DFT results

[DFT-HSE06] trigonal Y3NiIn2Ga3 (P31m), aluminum-on-gallium substitution, 1 of 9 replaced: substitution energy = -0.1 eV
[r²SCAN+D3(BJ)] In2Ga3As3Sb2 (Cm), Ge substituting for As (site 1 of 3), 1 in 9 (remark: doubtful): substitution energy = 0.9 eV